Calculated properties

Calculations on a neutral Au-site vacancy (V_Au) in Pd2AuSn (space group P4/mmm, #123) (cell size N_atoms = 32) with PBEsol yield a density of states within about 0.4 eV of the Fermi level of 0.475 states/eV per atom.
With HISS, we obtain for a slab model of the (110) surface of CdSiSb2 (~9 Å thick, indexed on the ordered crystal's axes) a theoretical band gap of 0.84 eV.
With r2SCAN, we obtain for AgRh3Ni5 (space group Fmm2, #42) a net magnetic moment of 0.78 μB/atom.
Calculations on a neutral Hf vacancy (6-fold site) in ScHf5Si4 (space group P4/m) (40-atom cell) with r2SCAN+SOC yield a density of states within about 0.4 eV of the Fermi level of 0.663 states/eV per atom.
Calculations on Mo substituting for Ta (Mo_Ta) (site 2 of 4) in Ta4Nb4AsP7 (space group Cm, #8) (substituted fraction x = 1/8) with WC (remark: doubtful: it includes the strain energy of another functional's geometry) yield a substitution energy of 0.62 eV.
Calculations on the (100) facet of Ti3Ta (space group Imm2, #44) (5.6 Å thick layer) with SOGGA yield a density of states within about 0.2 eV of the Fermi level of 1.720 states/eV per atom.
Calculations on a two-dimensional (2D) nanosheet of ZnSbI (space group Cmcm, #63) (2-layer stack) with r2SCAN+D3(BJ) yield an electron affinity of 4.03 eV.
With r2SCAN, we obtain for Pb substituting for Ge in FeAl6Ge2 (space group P31m) (1 in 12) (remark: doubtful: the cells may differ in a second way, such as a distortion that only some of them made, so their differences needn't come from the stated change) a density of states within about 0.4 eV of the Fermi level of 0.252 states/eV per atom.
With v2-sregTM, we obtain for Pb2Bi2S5 (space group P-3m1, #164) a theoretical smallest direct gap of 0.941 eV.
With r2SCAN, we obtain for Sc2Cu6Ge (space group C2/m, #12) a volume of 14.3 Å³/atom.
With SOGGA, we obtain for the (11-20) surface of Ta4AuSiC2 (space group P-6m2) (4.8 Å film) (remark: doubtful: it includes the strain energy of another functional's geometry) a surface energy of 2.86 J/m2.
With PBEsol, we obtain for a neutral Sb antisite on the Se site (Sb_Se) (site 1 of 4) in TlSbSe2 (space group P1, #1) (32-atom cell, chemical potentials of the pure elements) a formation energy of 1.30 eV.
Calculations on Sn substituting for Au (Sn_Au) in Au3Cu (space group Pm-3m, #221) (substituted fraction x = 1/24) with HSE06 yield a substitution energy of 0.02 eV.
Calculations on PtPdSi2 (space group Pmc21, #26) with PBEsol yield a formation energy of -0.68 eV/atom.
With PBEsol, we obtain for Hg2SiTe4 (space group I-42m, #121) a lowest optical phonon at the zone centre (negative if imaginary) of 35.49 cm⁻¹.
Calculations on a neutral H interstitial defect (H_i) in Ba2Au4Zn3Ga (space group P-4m2, #115) (cell size N_atoms = 30) with PBEsol yield a density of states within about 0.4 eV of the Fermi level of 0.446 states/eV per atom.
Calculations on Nb substituting for Cu (Nb_Cu) in η-Ti4Cu2O (substituted fraction x = 1/8) with PBEsol yield a density of states within about 0.4 eV of the Fermi level of 0.903 states/eV per atom, a net spin moment of the cell of 0.001 μB and a largest spin moment on one atom of 0.000 μB.
Calculations on Au3Ag7In2 (space group P3m1, #156) with N12 yield a density of states within about 0.4 eV of the Fermi level of 0.318 states/eV per atom.
With HSE06+D3, we obtain for Sn2PtSe4S2 (space group C2/m, #12) a mean electron effective mass of 0.36 m_e.
With PET-MAD-S 1.6+D3(BJ) (machine-learned potential), we obtain for H6SeSBr2 (space group R3m) (remark: doubtful: it relaxed to a cell whose proportions differ from the given one's by over 8%) a bulk modulus of 15 GPa.
With HSE06, we obtain for CsRbNbVN4 (space group F-43m, #216) a longitudinal speed of sound in a polycrystal of 6.077 km/s, a transverse speed of sound in a polycrystal of 2.968 km/s and an elastic Debye temperature of 369.2 K.
Calculations on Ti7Nb3 (space group C2/m, #12) with PET-OMat-S (machine-learned potential) yield a lowest optical phonon at the zone centre (negative if imaginary) of -49.91 cm⁻¹.
With r2SCAN+SOC, we obtain for W3Ta3Al2 (space group Pmm2) a formation energy of -0.14 eV/atom.
Calculations on a two-dimensional (2D) nanosheet of AsP3 (space group Pm, #6) (1L) with r2SCAN+D3(BJ) yield a theoretical smallest direct gap of 2.129 eV.
With LDA, we obtain for C substituting for Ge (C_Ge) (site 2 of 4) in SnSi2Ge3 (space group P-4m2, #115) (substituted fraction x = 1/12) a substitution energy of 1.82 eV.
With MGGAC, we obtain for L21 MnCo2Al a density of states within about 0.4 eV of the Fermi level of 0.726 states/eV per atom, a spin polarisation near the Fermi level of 24.04 % and a largest spin moment on one atom of 3.032 μB.
With HSE06, we obtain for the (001) facet of YCu4 (space group I4/mmm, #139) (4.4 Å thick layer) (remark: doubtful) a density of states within about 0.2 eV of the Fermi level of 0.431 states/eV per atom.
Calculations on the (100) surface of SnO2 (space group Pnma) (9.2 Å film) with LDA yield a theoretical smallest direct gap of 0.901 eV. In experiments on SnO2 (P42/mnm), the band gap is 3.7 eV (n-type).
With HSE06, we obtain for a neutral Al vacancy (10-fold site) in Y3Ru2Al9 (space group Immm) (42-atom cell, from the pure elements) (remark: doubtful: it includes the strain energy of another functional's geometry) a formation energy of 2.24 eV.
Calculations on ScAl3N4 (space group P-43m, #215) with r2SCAN+rVV10 yield a theoretical band gap of 3.72 eV.
With HSE06, we obtain for a two-dimensional (2D) nanosheet of ZrSnS4 an ionization energy of 7.29 eV.
With r2SCAN, we obtain for the (10-11) facet of Pt2Ag3 (space group R-3m, #166) (4.8 Å thick layer) a work function of 4.94 eV.